DFT results

Q: What does r2SCAN give for a S substitutional on P in tetragonal ZnGeP2 in P-4m2, No. 115 (1 in 16) (remark: doubtful: it includes the strain energy of another functional's geometry)?
A: The substitutional energy is 0.15 eV.

Q: What does PBEsol give for Zn substituting for Cu in CuInO2 in C2/m (under +0.75% of biaxial strain in the (11-20) plane, 1 in 9)?
A: The a is 5.774 Å, the unit-cell parameter b is 3.309 Å, the c-axis lattice parameter is 6.107 Å, the average bond length at the dopant site (2 nearest neighbors) is 1.823 Å and the relative change in mean atomic volume is 0.769 %.

Q: What does LDA give for PbGe7 in Pmm2?
A: The D(E) averaged from about 0.4 eV below to about 0.4 eV above EF is 0.079 states/eV per atom.

Q: What does PBE+D3(BJ) give for a Sn substitutional on Bi in hexagonal BiVSe4 in P-6m2, No. 187 (1 in 4)?
A: The D(E) averaged from about 0.4 eV below to about 0.4 eV above EF is 0.594 states/eV per atom, the spin polarization near the Fermi level is -6.26 %, the net spin magnetisation per cell is 3.87 Bohr magnetons and the maximum spin magnetic moment on a single atom is 0.997 Bohr magnetons.

Q: What does WC give for a (0001) film of Rh2S3 (about 8 Å thick)?
A: The calculated Eg is 0.19 eV.

Q: What does PET-MAD-S 1.6 (machine-learned potential) give for the (11-20) surface of NbZrN2 in P-6m2 (7.6 Å film)?
A: The E_surf is 2.70 J/m2.

Q: What does PBE give for an In substitutional on Zn in ZnGeO3 ilmenite (1 in 8) (remark: doubtful)?
A: The substitutional energy is 1.14 eV.

Q: What does PBE+D3(BJ) give for an ultrathin sheet of 2H-PbI2 (1 layer)?
A: The orientationally averaged effective hole mass (harmonic average) is 1.160 m₀.

Task: estimate the PBEsol result for SiC in Imm2 (under -3% of biaxial strain in the (110) plane).
Answer: a 2.990 Å, unit-cell parameter b 3.116 Å and c-axis lattice parameter 4.228 Å

Task: estimate the PBE result for monoclinic SnGeSi10 in Cm, No. 8.
Answer: cell volume per atom 21.7 Å3/atom

Task: estimate the PBEsol result for the (11-20) surface of KYS2 in R-3m (8.1 Å film).
Answer: E_vac − E_CBM 2.26 eV

Task: estimate the PBE result for neutral antisite Os on the S sublattice in pyrite-type OsS2 in Pa-3, No. 205 (24-atom cell).
Answer: average outward displacement of the defect's nearest neighbors 0.028 Å and maximum host-atom displacement 0.118 Å

Q: What does LDA give for the (11-20) surface of In2S3 in R-3 (6.5 Å film)?
A: The ionization potential is 6.45 eV.

Q: What does PBE+D3(BJ) give for LaLuO3 in P3m1?
A: The calculated smallest valence-to-conduction band gap at the same k-point is 4.457 eV.
In the lab, LaLuO3 (perovskite, Pnma) shows an optical gap of 5.6 eV.

Task: estimate the r2SCAN result for a (111) slab of cubic Al3Ag in Pm-3m, No. 221 (11.6 Å film) (remark: doubtful: it includes the strain energy of another functional's geometry).
Answer: E_surf 0.65 J/m2

Q: What does SevenNet-l3i5 (machine-learned potential) give for InGa2Al2SbAs4 in Cm?
A: The incompressibility is 56 GPa.

Task: estimate the PBE result for rhombohedral La2YAlO6 in R-3, No. 148.
Answer: incompressibility 142 GPa

Q: What does PBE+D3(BJ) give for monoclinic InS in C2/m, No. 12?
A: The a is 11.65 Å, the unit-cell parameter b is 3.962 Å, the c-axis lattice parameter is 4.245 Å, the volumetric mass density is 5.332 g/cm³, the ⟨dNN⟩ is 2.549 Å and the β angle of the conventional unit cell is 111.0 deg.
In the lab, InS (orthorhombic, Pnnm) shows a density of 5.2 g/cm³ (298 K).

Task: estimate the PBE result for a (100) slab of bct Sn in I4/mmm, No. 139 (7.9 Å film) (remark: doubtful).
Answer: D(E) averaged from about 0.4 eV below to about 0.4 eV above EF 0.702 states/eV per atom

Q: What does WC give for a neutral Ge-site vacancy (site 8 of 8) in monoclinic SnSi3Ge4 in Cm, No. 8 (48-atom cell)?
A: The net spin magnetisation per cell is 0.000 Bohr magnetons and the maximum spin magnetic moment on a single atom is 0.000 Bohr magnetons.

Task: estimate the PBE result for an ultrathin sheet of NbS2.
Answer: electron work function 5.43 eV

Task: estimate the r2SCAN result for monoclinic LaLuF6 in P2/m, No. 10.
Answer: a 4.482 Å, unit-cell parameter b 4.029 Å and c-axis lattice parameter 6.987 Å

Task: estimate the PBE+D3(BJ) result for monoclinic WMoTe4 in Cm, No. 8.
Answer: average spacing between neighboring layers 6.862 Å

Q: What does r²SCAN+D3(BJ) give for a (001) slab of bct In (13.6 Å film)?
A: The D(E) averaged from about 0.2 eV below to about 0.2 eV above EF is 0.407 states/eV per atom.